1. H interstitial in a stack of amorphous Ta2O5 between two TiN(001) electrodes with 5.2 more O per nm², interface 2, 10.4 Å from the electrode's outermost plane, within the amorphous Ta2O5, 8.6×10¹³ per cm²: r2SCAN (remark: one site in one model) formal charge state of the defect at the electrode's E_F 1 e, number of electrons the electrode gains from the defect, from Bader analysis 0.29, net Bader charge of the H atom 0.61 e, closest-neighbor bond length of the H atom, to O 0.980 Å
2. aluminum on hafnium's site in a stack of monoclinic HfO2(010) sandwiched between TiN(001) electrodes with 3.7 more oxygen atoms per nm², interface 2, m-HfO2 side, 10.8 Å from the electrode's surface plane, site bonded to 7 O, 9.4×10¹³ /cm²: r2SCAN (remark: one site in one model) formal charge state of the defect at the electrode's E_F -1 e, number of electrons the electrode gains from the defect, from Bader analysis -0.46, net Bader charge of the Al atom 2.60 e, closest-neighbor bond length of the Al atom, to O 1.85 Å
3. interstitial O in a stack of amorphous Al2O3 between Mo(110) electrodes with 6.2 more O per nm², 6.2 Å from the electrode's outer plane at interface 1, in the amorphous Al2O3, 8.9×10¹³ per cm²: HSE06 (remark: one site in one model) formal charge state of the defect at the electrode's E_F -2 e, number of electrons the electrode gains from the defect, from Bader analysis -0.89, closest-neighbor bond length of the O atom, to Al 1.74 Å, net Bader charge of the O atom -1.72 e
4. substitutional Al at the Hf site in amorphous HfO2 between two Pt(111) electrodes, interface 2, a-HfO2 side, 9.0 Å from the electrode's surface plane, site bonded to 7 O, 9.9×10¹³ /cm²: HSE06 (remark: one site in one model; the defect moves or rebonds away from this site; run without spin) formal charge state of the defect at the electrode's E_F -1 e, number of electrons the electrode gains from the defect, from Bader analysis -0.42, closest-neighbor bond length of the Al atom, to O 1.79 Å, net Bader charge of the Al atom 2.57 e
5. titanium on zirconium's site in a stack of monoclinic ZrO2(010) sandwiched between TiN(001) electrodes with 5.5 more oxygen atoms per nm², interface 1, m-ZrO2 side, 10.7 Å from the electrode's surface plane, site bonded to 7 O, 9.2×10¹³ /cm²: r2SCAN (remark: one site in one model) formal charge state of the defect at the electrode's E_F 0.00 e, number of electrons the electrode gains from the defect, from Bader analysis -0.01, net Bader charge of the Ti atom 2.35 e, closest-neighbor bond length of the Ti atom, to O 1.86 Å
6. La substituting for Hf in a stack of monoclinic HfO2(010) sandwiched between Mo(110) electrodes with 5.6 extra O atoms/nm², interface 2, m-HfO2 side, 10.6 Å from the electrode's surface plane, site bonded to 7 O, 9.4×10¹³ /cm²: LAK (remark: one site in one model) formal charge state of the defect at the electrode's E_F -1 e, number of electrons the electrode gains from the defect, from Bader analysis -0.41, net Bader charge of the La atom 2.17 e
7. interstitial O in a stack of amorphous HfO2 between Ti3AlC(001) electrodes, 9.1 Å from the electrode's outer plane at interface 1, in the amorphous HfO2, 7.2×10¹³ per cm²: HSE06 (remark: one site in one model; run without spin) formal charge state of the defect at the electrode's E_F -2 e, number of electrons the electrode gains from the defect, from Bader analysis -0.25, closest-neighbor bond length of the O atom, to Hf 1.95 Å, net Bader charge of the O atom -1.30 e
8. N on O's site in a stack of amorphous HfO2 between W(110) electrodes with 6.2 more O per nm², 9.4 Å from the electrode's outer plane at interface 1, in the amorphous HfO2, at a site bonded to 4 Hf, 8.8×10¹³ per cm²: HSE06 (remark: one site in one model) formal charge state of the defect at the electrode's E_F -1 e, number of electrons the electrode gains from the defect, from Bader analysis -0.38, closest-neighbor bond length of the N atom, to Hf 2.05 Å, net Bader charge of the N atom -1.79 e
9. O vacancy in amorphous HfO2 stack with Ru(0001) electrodes, interface 1, a-HfO2 side, 7.5 Å from the electrode's surface plane, site bonded to 3 Hf, 10.5×10¹³ /cm²: LAK (remark: one site in one model; the defect moves or rebonds away from this site) formal charge state of the defect at the electrode's E_F 2 e, number of electrons the electrode gains from the defect, from Bader analysis 0.82
10. oxygen vacancy in TiN(001)/a-Al2O3/TiN(001) stack with 5.2 extra O atoms per nm², interface 2, a-Al2O3 side, 7.7 Å from the electrode's surface plane, site bonded to 4 Al, 8.6×10¹³ /cm²: LAK (remark: one site in one model; only metastable here) formal charge state of the defect at the electrode's E_F 2 e, number of electrons the electrode gains from the defect, from Bader analysis 0.74
11. H_i in a stack of amorphous Al2O3 between W(110) electrodes at 6.2 excess O per square nanometre, interface 1, 8.6 Å from the electrode's outermost plane, within the amorphous Al2O3, 8.8×10¹³ per cm²: LAK (remark: one site in one model) formal charge state of the defect at the electrode's E_F -1 e
12. O_i in the Ru(0001)-electrode/amorphous SiO2/Ru(0001)-electrode stack with 1.1 nm⁻² of excess O, interface 1, 5.8 Å from the electrode's outermost plane, within the amorphous SiO2, 10.5×10¹³ per cm²: r2SCAN (remark: one site in one model) formal charge state of the defect at the electrode's E_F -1 e, number of electrons the electrode gains from the defect, from Bader analysis -0.53, net Bader charge of the O atom -0.90 e, closest-neighbor bond length of the O atom, to Si 1.65 Å
13. oxygen vacancy in TaN(001)/a-Al2O3/TaN(001) stack with 4.8 extra O atoms per nm², interface 1, a-Al2O3 side, 9.5 Å from the electrode's surface plane, site bonded to 2 Al, 8.0×10¹³ /cm²: r2SCAN (remark: one site in one model) formal charge state of the defect at the electrode's E_F 0.00 e, shortest Al–Al interatomic distance across the vacancy 2.69 Å